First-principles data

We ran DFT-HSE06 on (Y,Ge):Hf0.5Zr0.5O2, tetragonal P42/nmc, 6.25% Y plus 3.12% Ge cation-site substitution with compensating vacancies on 1.56% of O sites (fully relaxed, single Zr15Hf14Y2GeO63 SQS) (remark: not checked against measurements) and found that its calculated energy band gap (counting any defect levels) is 5.82 eV. We ran RPBE//r2SCAN+rVV10 on initially clean Pt(111) after adsorption of 3.7 H atoms per nm² (0.80 nm² surface cell) (remark: r2SCAN+rVV10 missed its lab check on level shifts; r2SCAN+rVV10's magnetism here may be an artefact) and found that its work function (WF) is 5.37 eV and its work function change relative to the unmodified surface is -0.13 eV.